Computed values

Crystal & Theory & Valence offset (film less substrate) [eV] & Conduction offset (film less substrate) [eV] \\
\hline
SeO$_{2}$(100)/hexagonal GaN(11-20) heterostructure & r2SCAN+rVV10 with HSE06 band edges & -2.53 & -0.711 \\